Computed values

Q: What does r²SCAN give for Na6WP4 [P63mc] (at 600 K)?
A: The frequency below which heat is carried in 100 nm grains (50%) is 42 cm-1 and the frequency below which heat is carried in 100 nm grains (90%) is 109 cm-1.

Task: estimate the r²SCAN result for PdSO4 [C2/c].
Answer: volume 14.2 Å³/atom

Q: What does r²SCAN give for PtGeTe [P213]?
A: The mean phonon frequency (Pt) is 127 cm-1, the mean phonon frequency (Ge) is 187 cm-1 and the mean phonon frequency (Te) is 148 cm-1.

Q: What does r2SCAN+rVV10 give for Ga4Sb3As [P-43m]?
A: The mean on site force constant (Ga) is 134 N/m, the mean on site force constant (Sb) is 161 N/m and the mean on site force constant (As) is 152 N/m.